{"formula": "CoNiB2", "sg": "Pmc21", "xc": "PET-OMat-S (machine-learned potential)", "remark": "without LO-TO splitting", "ω_max(Γ) [1/cm]": 721}
{"formula": "monoclinic TiZrHf₂N₄", "sg": "No. 12", "xc": "DFT-PBEsol", "remark": "without LO-TO splitting", "ω_max(Γ) [1/cm]": 568}
{"formula": "Al2NP", "sg": "R-3m", "xc": "SevenNet-0 (machine-learned potential)", "remark": "without LO-TO splitting", "ω_max(Γ) [1/cm]": 357}
{"formula": "trigonal CrTiSb₂", "sg": "No. 164", "xc": "PET-OMat-S (machine-learned potential)", "remark": "without LO-TO splitting", "ω_max(Γ) [1/cm]": 238}